Calculated properties

- Mo(110), with half a layer of O in threefold hollows (2×1), surface Mo atom (bonded to O and 10 Mo, and to O and C of the adsorbate; 1.1 Å below the adsorbate-free surface's top heavy atom) beside intact adsorbed W(CO)6, coverage 0.89 per nm²: PBEsol ΔSCF on r2SCAN+rVV10 geometries (remark: its lab check passed, but had no case like this; at best metastable, as a reacted form is lower) Mo 3d5/2 core-electron binding energy (CEBE) from EF on a scale anchored to one measured line 228.23 eV, XPS chemical shift of Mo 3d5/2 from the substrate component 0.34 eV